Task: estimate the r2SCAN meta-GGA result for Si on O's site in bixbyite In2O3 (Ia-3) (charge +4, Si relaxed off the site, like an interstitial beside a vacancy).
Answer: distance r(Si–In) to the 4th nearest In (counting atoms neighbouring Si or its site before relaxation) 4.82 Å and radial force constant for the 4th shortest Si–In contact (counting In atoms neighbouring Si or its unrelaxed site) 0.3 eV/Å²